Calculated properties

According to DFT-r2SCAN, CoGe2 (Cmce, No. 64) (ε_biax = +3% in the (100) plane) has a distance from cobalt to the furthest atom in its first coordination sphere of 2.505 Å and an out-of-plane strain ε⊥ for the (100) orientation of -2.132 %. According to DFT-r2SCAN, CoZrSi (Pnma, No. 62) (ε_biax = -1.5% in the (100) plane) has a distance from cobalt to the furthest atom in its first coordination sphere of 2.460 Å and an out-of-plane strain ε⊥ for the (100) orientation of 1.061 %. According to DFT-PBEsol, Al7CoTa2Ti2 (Imm2, No. 44) (ε_biax = -1.5% in the (001) plane) has a distance from cobalt to the furthest atom in its first coordination sphere of 2.766 Å and an out-of-plane strain ε⊥ for the (001) orientation of 1.249 %. According to DFT-r2SCAN, Ta3VCo2 (Fmm2) has a distance from cobalt to the furthest atom in its first coordination sphere of 2.574 Å. At the DFT-PBEsol level, Co2Ca2N3 (C2/m, No. 12) (at 15 gigapascals) shows a distance from cobalt to the furthest atom in its first coordination sphere of 1.926 Å and a relative change in volume ΔV/V0 of -9.121 %. According to DFT-r2SCAN, CoNiSi4 (Pmmn) has a distance from cobalt to the furthest atom in its first coordination sphere of 2.306 Å. According to DFT-r2SCAN, CoZr2Ge2 (C2/m, No. 12) (at 20 gigapascals) has a distance from cobalt to the furthest atom in its first coordination sphere of 2.362 Å and a relative change in volume ΔV/V0 of -9.836 %. At the DFT-r2SCAN level, Bi2FeCoO8 (Cmmm, No. 65) (at 3 gigapascals) shows a distance from cobalt to the furthest atom in its first coordination sphere of 2.069 Å and a relative change in volume ΔV/V0 of -1.604 %. At the DFT-PBEsol level, CoPtAl2 (P21) (+1.5% uniaxial strain along [100]) shows a distance from cobalt to the furthest atom in its first coordination sphere of 2.958 Å and a mean lateral strain ε_lat of -0.437 %. According to DFT-PBEsol, AlCo2Nd2 (Immm, No. 71) (at 20 gigapascals) has a distance from cobalt to the furthest atom in its first coordination sphere of 2.781 Å and a relative change in volume ΔV/V0 of -16.07 %. According to DFT-PBEsol, Ni5CoFe4Mn2 (Pmm2, No. 25) (ε_[010] = -0.5%, uniaxial) has a distance from cobalt to the furthest atom in its first coordination sphere of 2.487 Å and a mean lateral strain ε_lat of 0.165 %. According to DFT-r2SCAN, MoRu4Co3 (Cmm2) (at 3 GPa) has a distance from cobalt to the furthest atom in its first coordination sphere of 2.705 Å and a relative change in volume ΔV/V0 of -1.082 %. According to DFT-r2SCAN, Ni5Co4Cu3 (Pmm2, No. 25) has a distance from cobalt to the furthest atom in its first coordination sphere of 2.551 Å. At the DFT-r2SCAN level, CoZr2Si2 (C2/m, No. 12) (ε_[001] = -0.75%, uniaxial) shows a distance from cobalt to the furthest atom in its first coordination sphere of 2.399 Å and a mean lateral strain ε_lat of 0.188 %. At the DFT-PBEsol level, Pt7Co6Fe (C2/m, No. 12) (ε_biax = +1% in the (001) plane) shows a distance from cobalt to the furthest atom in its first coordination sphere of 2.678 Å and an out-of-plane strain ε⊥ for the (001) orientation of -0.885 %. At the DFT-r2SCAN level, HfCoGe (Pnma) (+3% biaxial strain in the (010) plane) shows a distance from cobalt to the furthest atom in its first coordination sphere of 2.523 Å and an out-of-plane strain ε⊥ for the (010) orientation of -2.739 %. According to DFT-r2SCAN, ZnCoSc (Imma, No. 74) (ε_biax = +2% in the (100) plane) has a distance from cobalt to the furthest atom in its first coordination sphere of 2.937 Å and an out-of-plane strain ε⊥ for the (100) orientation of -1.906 %. According to DFT-r2SCAN, SiCoGe (Pnma) has a distance from cobalt to the furthest atom in its first coordination sphere of 2.523 Å. At the DFT-r2SCAN level, AgCo4WNb2 (Pmmm, No. 47) (ε_[100] = +1.5%, uniaxial) shows a distance from cobalt to the furthest atom in its first coordination sphere of 2.742 Å and a mean lateral strain ε_lat of -0.569 %. At the DFT-PBEsol level, In3AuCo2Ni4 (Pm, No. 6) (ε_biax = -0.75% in the (001) plane) shows a distance from cobalt to the furthest atom in its first coordination sphere of 3.152 Å and an out-of-plane strain ε⊥ for the (001) orientation of 1.064 %. At the DFT-PBEsol level, TaMoIr2Co4 (Cmmm) (+0.75% uniaxial strain along [001]) shows a distance from cobalt to the furthest atom in its first coordination sphere of 2.627 Å and a mean lateral strain ε_lat of -0.245 %. According to DFT-HSE06, CoCs2SeSF (Cm, No. 8) (ε_[11-20] = +1%, uniaxial) has a distance from cobalt to the furthest atom in its first coordination sphere of 2.466 Å and a mean lateral strain ε_lat of -0.229 %. At the DFT-PBEsol level, Co3Rh2 (Fmmm, No. 69) (at 10 gigapascals) shows a distance from cobalt to the furthest atom in its first coordination sphere of 3.009 Å and a relative change in volume ΔV/V0 of -3.755 %. According to DFT-PBEsol, NiCo2FeMn (Fmm2, No. 42) (ε_biax = +1.2% in the (001) plane) has a distance from cobalt to the furthest atom in its first coordination sphere of 2.421 Å and an out-of-plane strain ε⊥ for the (001) orientation of -0.932 %.